Simulation summary

Compound & Space group & System & Functional & Electron effective mass [electron masses] \\
\hline
AlGaO3 & C2/c & -1.6% biaxial strain in the (001) plane & DFT (PBEsol) & 0.33 \\